We ran HISS on the (010) surface of MgSnO2 in Ama2 (9.3 Å film) and found that its computed energy band gap is 2.84 eV.
When a neutral Li interstitial in GaGe2Sb in I-42d (32-atom cell, from the pure elements) is calculated with DFT-HSE06 (remark: doubtful: it includes the strain energy of another functional's geometry), the ΔEf is 0.16 eV.
We ran DFT (LDA) on a neutral native cesium interstitial in CsC2O2 in C2/m (supercell size: 40 atoms, reference: pure elements) (remark: doubtful: it includes the strain energy of another functional's geometry) and found that its ΔEf is 0.37 eV.
We ran AM05 on indium(II) sulfide in Pnnm and found that its computed largest Eg near the Fermi energy is 1.404 eV and its computed energy gap between occupied and unoccupied states is 1.404 eV. Experimentally, it has a band gap of 2.07 eV (β, orthorhombic, indirect).
When the (010) surface of Pb4O2SBr2 in C2/m (6.1 Å film) is calculated with HISS, the computed energy band gap is 2.47 eV.
When a neutral Zn vacancy (site 6 of 7) in Zn7S2Se5 in Cm (42-atom cell, from the pure elements) is calculated with DFT-r2SCAN, the ΔEf is 4.34 eV.
When the (010) surface of HfNb2B4 in Immm (8.3 Å film) is calculated with DFT-HSE06, the computed energy band gap is 0.00 eV.
When Co3Ni4 in I4/mmm is calculated with PET-OMat-S (machine-learned potential), the Hill-averaged shear modulus GH is 97.66 GPa, the VRH Young's modulus is 249.4 GPa, the elastic constant C11 is 353.1 GPa, the elastic constant C12 is 65.84 GPa, the elastic constant C13 is 144.3 GPa and the elastic constant C33 is 263.9 GPa.